Formula & System & Method & Remark & Intrinsic-atomic-orbital (IAO) charge of O (ground state) [e] \\
\hline
SiO$_2$/Si(001) stack & O atom (bonded to 1 Si at 1.59 Å and 1 Sb at 1.92 Å with an angle of 170°; bonded to the added Sb; 3.8 Å into the amorphous SiO2 from the interface) at a Si dangling bond (backed by three O) with Sb in place of the Si (charge 0; 3.0 Å into the amorphous SiO2 from the interface) in a stack & HSE06 hybrid DFT & one small model of the interface & -0.94 \\
a-HfO$_2$/1L-MoS$_2$ heterostructure & O atom (bonded to 3 Hf at 2.03 to 2.19 Å; 4.4 Å from the defect's centre; 6.6 Å into the amorphous HfO2 from the interface) at an O vacancy (charge +2; 5.1 Å into the amorphous HfO2 from the interface) in a stack & HSE06 on HSE06+D3(BJ) geometries & one small model of the interface; includes a wider rearrangement of the stack & -0.78 \\
amorphous HfO2 on amorphous Al2O3 & O atom (bonded to 1 Al at 1.74 Å and 2 Hf at 2.09 to 2.32 Å; 2.6 Å from the defect's centre; 1.0 Å into the amorphous HfO2 from the interface) at an O vacancy with added H (charge -1; 0.3 Å into the amorphous HfO2 from the interface) in a stack & HSE06 hybrid DFT & one small model of the interface; includes a wider rearrangement of the stack & -0.87 \\
amorphous Al2O3 on amorphous InGaZn4O7 & O atom (bonded to 1 H at 0.99 Å and 2 Al at 1.78 to 1.85 Å; bonded to the added H; 2.4 Å into the amorphous Al2O3 from the interface) at an O vacancy with added H (charge +3; 2.6 Å into the amorphous Al2O3 from the interface) in a stack & HSE06 hybrid DFT & one small model of the interface; includes a wider rearrangement of the stack; atoms move off their sites; the passivant doesn't stay bonded at the defect & -0.79 \\
4H-SiC(0001)/Al$_2$O$_3$ interface structure & O atom (bonded to 1 Si at 1.72 Å and 2 Al at 1.87 to 1.96 Å; 2.3 Å from the defect's centre; 0.9 Å into the amorphous Al2O3 from the interface at the Si face (0001) of 4H-SiC) at an O vacancy (charge 0; 2.9 Å into the amorphous Al2O3 from the interface at the Si face (0001) of 4H-SiC) in a stack & HSE06 hybrid DFT & one small model of the interface & -0.84 \\
Al$_2$SiO$_5$/GaN(0001) interface & O atom (bonded to 1 Si at 1.62 Å and 2 Al at 1.81 to 2.09 Å; 3.1 Å from the defect's centre; 3.1 Å into the amorphous Al2SiO5 from the interface at the Ga face (0001) of GaN) at a Ga dangling bond (backed by three N) with added OH (charge 0; 0.2 Å into the amorphous Al2SiO5 from the interface at the Ga face (0001) of GaN) in a stack & HSE06 hybrid DFT & one small model of the interface & -0.88 \\
SiO$_2$ on Si$_{0.75}$Ge$_{0.25}$(110) pseudomorphic to Si & O atom (bonded to 2 Si at 1.62 Å with an angle of 141°; 2.0 Å from the defect's centre; 1.8 Å into the amorphous SiO2 from the interface) at a Si dangling bond (backed by two O and one Si) with added F (charge 0; 1.7 Å into the amorphous SiO2 from the interface) in a stack & HSE06 hybrid DFT & one small model of the interface & -0.91 \\
amorphous Al2O3 on amorphous In3GaZn2O8 & O atom (bonded to 3 Al at 1.77 to 1.81 Å; 2.7 Å from the defect's centre; 1.1 Å into the amorphous Al2O3 from the interface) at an O vacancy (charge +2; 1.1 Å into the amorphous In3GaZn2O8 from the interface) in a stack & HSE06 hybrid DFT & one small model of the interface; includes a wider rearrangement of the stack & -0.89 \\
m-HfO$_2$(001) on a-SiO$_2$ & O atom (bonded to 4 Hf at 2.11 to 2.19 Å; 3.1 Å from the defect's centre; 2.7 Å into the monoclinic HfO2 from the interface) at an O vacancy (charge -2; 3.5 Å into the monoclinic HfO2 from the interface) in a stack & HSE06 hybrid DFT & one small model of the interface & -0.77 \\
amorphous HfO2 on amorphous In3GaZn2O8 & O atom (bonded to 1 Ga at 1.94 Å, 2 In at 2.20 to 2.24 Å and 1 Hf at 2.37 Å; 4.3 Å from the defect's centre; 1.1 Å into the amorphous In3GaZn2O8 from the interface) at an O vacancy (charge +2; 0.5 Å into the amorphous In3GaZn2O8 from the interface) in a stack & HSE06 hybrid DFT & one small model of the interface; includes a wider rearrangement of the stack & -0.84 \\